Simulation summary

| Formula | Symmetry | Functional | Result |
|---|---|---|---|
| CsFeP2O7 | P21/c | hybrid DFT (HSE06) | computed smallest direct gap 3.95 eV |
| LaPdAgGe2 | I-4m2 | DFT (r2SCAN) | real part of the dielectric function at 633 nm 0.62; imaginary part of the dielectric function at 633 nm 13 |
| HfRhPdZn | I-4m2 | DFT (r2SCAN) | 450 nm reflectance 47 %; 550 nm reflectance 47 %; 633 nm reflectance 52 %; 650 nm reflectance 53 % |
| Na2SrNp2O7 | I4/mmm | DFT (r2SCAN) | formation energy relative to the convex hull 90 meV per atom; cohesive energy Ec 5.66 eV atom⁻¹; mass per unit volume 6.48 g/cc; formation energy with SOC -2.977 eV atom⁻¹ |